DFT results

beta-bismuth niobate, vacancy on the bismuth sublattice (V$_{Bi}$), Wyckoff position 2i (0.22, 0.17, 0.13) / r2SCAN with HSE06 band edges (remark: further charges may be stable) / (2+/+) thermodynamic transition level above the valence band edge: 0.30 eV / (2+/+) thermodynamic transition level below the conduction band edge: 3.54 eV / (+/3-) thermodynamic transition level above the valence band edge: 1.03 eV / (+/3-) thermodynamic transition level below the conduction band edge: 2.81 eV
C4H12N2O10P2V2 (P21/c), (001) surface, ending in half a plane of H over 2 H and VO / r2SCAN+U+rVV10 / unoccupied surface-state position below the conduction band edge: 0.35 eV / average surface stress (f$_{xx}$ + f$_{yy}$)/2 (positive in tension): 0.7 N/m
alpha-germanium monotelluride (R3m), interstitial arsenic (As$_{i}$), at the defect's most favorable μ limit / r2SCAN+rVV10 with HSE06 band edges / defect formation energy E^f for a mid-gap Fermi level: 2.01 eV
2H-aluminum nitride, oxygen-vacancy pair (O$_{N}$–V$_{N}$) / HSE06 (remark: shallow levels aren't counted) / lower limit of the stable charge-state range: -2 e